DFT results

bare wurtzite ZnO(10-10), S atom (bonded to H and C, and to Zn of the surface) of intact adsorbed EtSH, coverage 0.75 per nm² by r²SCAN ΔSCF on r²SCAN+rVV10 geometries (remark: its lab check passed, but had no case like this; at best metastable, as a reacted form is lower) → binding energy E$_b$ of the sulfur 2p3/2 level with respect to the vacuum level of the surface without adsorbates (calibrated to one measured line) 169.57 eV
bare bixbyite In2O3(111), S atom (bonded to H and C, and to In of the surface; donating an H bond to O) of intact adsorbed EtSH, coverage 0.56 per nm² by HSE06 ΔSCF on r²SCAN+rVV10 geometries (remark: its lab check passed, but had no case like this; at best metastable, as a reacted form is lower) → binding energy E$_b$ of the sulfur 2p3/2 level with respect to the vacuum level of the surface without adsorbates (calibrated to one measured line) 169.01 eV
clean β-Ga$_2$O$_3$(010) surface, S atom (in SH; bonded to H, and to 2 Ga of the surface) of reacted H2S (split into SH (on Ga) and H (on O)), surface concentration Γ = 0.73 nm⁻² by PBEsol ΔSCF on r²SCAN+rVV10 geometries (remark: its lab check passed, but had no case like this; the surface is metastable, as it has a lower form; other products may be lower) → binding energy E$_b$ of the sulfur 2p3/2 level with respect to the vacuum level of the surface without adsorbates (calibrated to one measured line) 168.98 eV
amorphous SiO2 on amorphous InGaZnO4, added S atom (bonded to 3 In at 2.47 to 2.58 Å and 1 Zn at 2.56 Å; 1.5 Å into the amorphous InGaZnO4 from the interface) at an O vacancy with added S (charge 0; 1.5 Å into the amorphous InGaZnO4 from the interface) in a stack by PBEsol ΔSCF on HSE06 geometries (remark: atoms' shifts narrowly missed their lab check; one small model of the interface) → S 2p3/2 BE vs. amorphous InGaZnO$_4$ VBM (calibrated to one measured line) 160.86 eV
Al2SiO5 on GaN(0001), added S atom (bonded to 3 Ga at 2.23 to 2.25 Å; 0.6 Å into the GaN from the interface at the N face (000-1) of GaN) at an N dangling bond (backed by three Ga) with S in place of the N (charge 0; 0.6 Å into the GaN from the interface at the N face (000-1) of GaN) in a stack by HSE06 ΔSCF (remark: atoms' shifts narrowly missed their lab check; one small model of the interface) → S 2p3/2 BE referenced to the GaN VBM (calibrated to a single experimental peak) 159.96 eV